Calculated properties

LiAc2PtO6 (lithium actinium platinum oxide) (#14) by r2SCAN => magnetization M 0.10 μ_B/atom
Mn-Pd compound MnPd7 (#225) by r2SCAN => magnetization M 0.80 μ_B/atom
Sr2Ca6Mn8O21 (strontium calcium manganese oxide) (#1) by r2SCAN+U => magnetization M 0.81 μ_B/atom
Sc3FeSi3 (scandium iron silicide) (#62) by r2SCAN => magnetization M 0.00 μ_B/atom
Rb4MnS4 (rubidium manganese sulfide) (#137) by r2SCAN+rVV10 => magnetization M 0.33 μ_B/atom
KP2TeO8 (#147) by r2SCAN => magnetization M 0.08 μ_B/atom
TlCu2O2 (thallium copper oxide) (#74) by r2SCAN => magnetization M 0.00 μ_B/atom
Y2FeSbO7 (#74) by r2SCAN+U => magnetization M 0.00 μ_B/atom
Cs2SrV3F12 (C2/m) by r2SCAN+U => magnetization M 0.39 μ_B/atom
PdCl5 (palladium chloride) (#2) by r2SCAN+rVV10 => magnetization M 0.00 μ_B/atom
Cr-Fe-Pt compound CrFe2Pt9 (#123) by r2SCAN => magnetization M 0.00 μ_B/atom
Na2SrHgF8 (sodium strontium mercury fluoride) (#10) by r2SCAN => magnetization M 0.00 μ_B/atom
Hf3MnN (hafnium manganese nitride) (#63) by r2SCAN => magnetization M 0.00 μ_B/atom
Pu2H2Br3Cl (#156) by r2SCAN+rVV10 => magnetization M 0.00 μ_B/atom
Ag4CuF7 (silver copper fluoride) (#12) by r2SCAN => magnetization M 0.17 μ_B/atom
C8H2Ni2O6 (#160) by r2SCAN+rVV10 => magnetization M 0.00 μ_B/atom
LiYMo3O8 (lithium yttrium molybdenum oxide) (#156) by r2SCAN+U => magnetization M 0.00 μ_B/atom
Zn2MnWO6 (zinc manganese tungsten oxide) (#146) by r2SCAN+U => magnetization M 0.00 μ_B/atom
Fe-Pt compound Fe13Pt3 (#38) by r2SCAN => magnetization M 2.40 μ_B/atom
Fe-In-Sn compound Fe3InSn5 (#191) by r2SCAN => magnetization M 0.83 μ_B/atom
V-Ir compound V3Ir5 (#38) by r2SCAN => magnetization M 0.00 μ_B/atom
Mn7PtN2 (manganese platinum nitride) (#123) by r2SCAN => magnetization M 0.00 μ_B/atom
La-Rh-Au compound La6RhAu2 (#14) by r2SCAN => magnetization M 0.06 μ_B/atom
CaCu5-type YbNi5 by r2SCAN => magnetization M 0.46 μ_B/atom; vs expt.: saturation moment per atom 0.6 μB (CaCu5 type, along c, saturation moment per rare earth ion, Ni non-magnetic)